Calculated properties

Calculations on La3LuO6 in R-3 with SevenNet-0 (machine-learned potential) yield a wavenumber of the lowest-lying optical phonon at the Brillouin zone centre (negative if imaginary) of 65.78 cm-1. With MACE-MPA-0 (machine-learned potential), we obtain for Sr2NbSnO6 in P4/m a wavenumber of the lowest-lying optical phonon at the Brillouin zone centre (negative if imaginary) of 24.52 cm-1. Calculations on θ-TaN in P-6m2 (-0.5% biaxial strain in the (0001) plane) with CHGNet 0.3.0 (machine-learned potential) yield a wavenumber of the lowest-lying optical phonon at the Brillouin zone centre (negative if imaginary) of 411.5 cm-1. With PET-OMat-S (machine-learned potential), we obtain for Al2CTe in R3m a wavenumber of the lowest-lying optical phonon at the Brillouin zone centre (negative if imaginary) of 106.0 cm-1.